Computed values

## NbOI2-structured NbOI2 in the monolayer limit, in a form with no polar shift, on the polar form's lattice
r2SCAN meta-GGA results
remark: not checked against measurements
ΔE relative to the polar phase: 45.67 meV per 8-atom cell